At the PBE0-D3(BJ)//ωB97X-D3(BJ) level, the gas-phase dissociation Ir(CO)(PMe3) → Ir(PMe3) + CO (remark: not checked against measurements) shows a bond dissociation energy at 0 K of 2.52 eV.
According to ωB97M-V//ωB97X-D3(BJ), the gas-phase dissociation Si(OMe)3(OPh) → Si(OMe)2(OPh) + OCH3 (remark: not checked against measurements) has a bond dissociation energy at 0 K of 5.36 eV.
At the ωB97M-V//ωB97X-D3(BJ) level, the gas-phase dissociation Hf(tBu)(OMe)3 → Hf(OMe)3 + tBu (remark: not checked against measurements) shows a bond dissociation energy at 0 K of 2.94 eV.
According to B2GP-PLYP-D3(BJ)//ωB97X-D3(BJ), the NiF + OH dissociation channel of the isolated NiF(OH) molecule (remark: not checked against measurements) has a bond dissociation energy at 0 K of 3.69 eV.
At the B2GP-PLYP-D3(BJ)//ωB97X-D3(BJ) level, the CH3CHF + CH3 dissociation channel of the isolated CH3CHFCH3 molecule (parent molecule: 2-fluoropropane) (remark: not checked against measurements) shows a bond dissociation energy at 0 K of 3.78 eV.
According to PBE0-D3(BJ)//ωB97X-D3(BJ), the gas-phase dissociation ZrCpMe2 → ZrCpMe + CH3 (remark: not checked against measurements) has a bond dissociation energy at 0 K of 2.89 eV.
According to PBE0-D3(BJ)//ωB97X-D3(BJ), the gas-phase dissociation Ta(NtBu)F2 → TaF2 + NtBu (remark: not checked against measurements; a ground state's spin is unsure) has a bond dissociation energy at 0 K of 5.82 eV.
At the B2GP-PLYP-D3(BJ)//ωB97X-D3(BJ) level, the gas-phase dissociation Ti(NH2)(NMe2) → Ti(NH2) + NMe2 (remark: not checked against measurements; a structure keeps a stray imaginary mode) shows a bond dissociation energy at 0 K of 3.62 eV.
According to B2GP-PLYP-D3(BJ)//ωB97X-D3(BJ), the gas-phase dissociation B(CH2SiMe3)Cl2 → B(CH2SiMe3)Cl + Cl (remark: not checked against measurements) has a bond dissociation energy at 0 K of 5.16 eV.
According to r2SCAN-D4//ωB97X-D3(BJ), the gas-phase dissociation Ti(tBu)Cl3 → Ti(tBu)Cl2 + Cl (remark: not checked against measurements) has a bond dissociation energy at 0 K of 4.57 eV.
At the r2SCAN-D4//ωB97X-D3(BJ) level, the gas-phase dissociation RuCl3(NH2) → RuCl2(NH2) + Cl (remark: not checked against measurements) shows a bond dissociation energy at 0 K of 2.90 eV.
According to r2SCAN-D4//ωB97X-D3(BJ), the gas-phase dissociation NCl2 → NCl + Cl (remark: not checked against measurements) has a bond dissociation energy at 0 K of 1.99 eV.